First-principles data

amorphous SiO2 with 4.1 OH/nm², bis(ethylbenzene)molybdenum adsorbed, in-plane cell area 1.45 nm² | transition-state theory on HSE06-D3(BJ)//r2SCAN+rVV10 (remark: not checked against measurements; one patch of a glass that a learned potential made; the slab has a lower form) | kB T² d ln k_des/dT for molecular desorption at 250 °C: 1.18 eV | log10 k_des (k_des in s⁻¹) for desorption of the intact molecule at 150 °C: 4.4 | log10 k_des (k_des in s⁻¹) for desorption of the intact molecule at 250 °C: 7.1 | log10 k_des (k_des in s⁻¹) for desorption of the intact molecule at 350 °C: 8.9 | log10 k_des (k_des in s⁻¹) for desorption of the intact molecule at 450 °C: 10.2